Calculated properties

| compound | space group | functional | result |
|---|---|---|---|
| Sr6Au2N | P2_1/c | r2SCAN | avg. Bader charge (Sr) 1.17 e; avg. Bader charge (Au) -2.47 e; avg. Bader charge (N) -2.06 e |
| C9H6BrClO | P2_1/c | r²SCAN+rVV10 | avg. Bader charge (C) 0.11 e; avg. Bader charge (H) 0.10 e; avg. Bader charge (O) -1.19 e; avg. Bader charge (Br) -0.12 e; avg. Bader charge (Cl) -0.27 e |
| La3NiBi | Pnma | r²SCAN+rVV10 | avg. Bader charge (La) 1.15 e; avg. Bader charge (Ni) -1.78 e; avg. Bader charge (Bi) -1.67 e |
| Nd5Ru19P12 | P-62m | r2SCAN | avg. Bader charge (Nd) 1.59 e; avg. Bader charge (Ru) -0.15 e; avg. Bader charge (P) -0.42 e |
| CsRbZrTe3 | C2/c | r²SCAN+rVV10 | avg. Bader charge (Cs) 0.79 e; avg. Bader charge (Rb) 0.78 e; avg. Bader charge (Zr) 1.78 e; avg. Bader charge (Te) -1.12 e |
| β-IrSn4 | - | r2SCAN | avg. Bader charge (Ir) -1.32 e; avg. Bader charge (Sn) 0.33 e |
| Cs2RbTlCl4 | P2/m | r²SCAN+rVV10 | avg. Bader charge (Cs) 0.85 e; avg. Bader charge (Rb) 0.85 e; avg. Bader charge (Tl) 0.73 e; avg. Bader charge (Cl) -0.82 e |
| Heusler Fe2CrGa | - | r2SCAN | avg. Bader charge (Fe) -0.14 e; avg. Bader charge (Cr) 0.44 e; avg. Bader charge (Ga) -0.17 e |